{"formula": "Au₂SbSn", "sg": "Pm, no. 6", "xc": "PBEsol", "volume per atom [Å³ per atom]": 21.8}
{"formula": "Y₃GaSe₂", "sg": "Immm, no. 71", "case": "+2% (001) biaxial strain", "xc": "HSE03", "volume per atom [Å³ per atom]": 25.2}
{"formula": "WIr₃O₈", "sg": "R3̄, no. 148", "xc": "TPSS", "remark": "doubtful: it includes the strain energy of another functional's geometry", "heat of formation [eV per atom]": -1.01}
{"formula": "Ca4Sc2Ga4O13", "sg": "I-42m", "xc": "r2SCAN", "heat of formation [eV per atom]": -2.78}
{"formula": "LuDyO₄", "sg": "Cm, no. 8", "xc": "SevenNet-0 (machine-learned potential)", "remark": "doubtful: it relaxed to a cell whose proportions differ from the given one's by over 8%", "bulk modulus K [GPa]": 129}
{"formula": "Sb₂SSeTe", "sg": "P2₁/m, no. 11", "case": "+2% (010) biaxial strain", "xc": "r2SCAN+D3(BJ)", "remark": "without LO-TO splitting", "top zone-centre optical mode [cm^-1]": 272}
{"formula": "Pd₅Ga", "sg": "P6̄2m, no. 189", "xc": "PBEsol", "lowest optical phonon frequency at Γ (imaginary shown as negative) [cm^-1]": 87.02, "ρab (phonon-limited, 300 K) [μΩ·cm]": 12.44, "phonon-induced electrical resistivity in the c direction at 300 K [μΩ·cm]": 19.33, "dimensionless electron–phonon coupling λel-ph": 0.232, "electron mean free path (EMFP) at 300 K [nm]": 10.07}
{"formula": "Sr₂Zn₂Sb₂O", "sg": "P6₃/mmc, no. 194", "xc": "PBEsol", "bulk modulus K [GPa]": 55}
{"formula": "YSeI", "sg": "Pmmn", "case": "-3% biaxial strain in the (001) plane", "xc": "HSE06+D3", "volume per atom [Å³ per atom]": 35.6}
{"formula": "Cd₂GeSe₄", "sg": "I4̄2m, no. 121", "case": "+1.6% (001) biaxial strain", "xc": "PBEsol", "low-frequency dielectric constant": 10.7}
{"formula": "Li₂MgBr₃Cl", "sg": "Amm2, no. 38", "xc": "PBEsol", "longitudinal wave velocity of the polycrystalline aggregate [km/s]": 3.549, "S-wave velocity of the polycrystalline material [km/s]": 2.095, "elastic-constant Debye temperature TD [K]": 246.3}
{"formula": "Mg₃Y₂Hf", "sg": "P4/mmm, no. 123", "xc": "r2SCAN", "elastic stiffness coefficient c33 [GPa]": 63.90, "elastic stiffness coefficient c44 [GPa]": 59.72, "Poisson's ratio νH in the Hill approximation": 0.260}
{"formula": "K₂Mg₃SiP₄", "sg": "C222, no. 21", "xc": "r2SCAN", "hole conductivity effective mass (directional harmonic mean) [m_e]": 0.897}
{"formula": "ordered Ge₀.₅Si₂.₅C", "sg": "Pmm2, no. 25", "xc": "mBEEF", "remark": "doubtful: so small a gap may close between the k-points", "theoretical E_gap [eV]": 0.02}
{"formula": "KGaSi", "sg": "P63/mmc", "xc": "BEEF-vdW", "volume per atom [Å³ per atom]": 28.2}
{"formula": "ScGe2SbSeS4", "sg": "Cm", "xc": "LDA", "theoretical E_gap [eV]": 1.13}